[DFT-PBEsol] Nb₃Te₄ (P6₃/m), (0001)-oriented surface, 5.4-Å-thick slab: N(E) within ~0.2 eV of E_F = 0.641 states/eV per atom
[PW91] Pd (Fm3̄m), (111)-oriented surface, 9.1-Å-thick slab: N(E) within ~0.2 eV of E_F = 2.317 states/eV per atom
[DFT-PBE] L12 LaPd₃, (111)-oriented surface, 9.6-Å-thick slab: N(E) within ~0.2 eV of E_F = 0.314 states/eV per atom
[DFT (LDA)] CoPtGeSi (Pmc2₁), (010)-oriented surface, 12.1-Å-thick slab: N(E) within ~0.2 eV of E_F = 0.368 states/eV per atom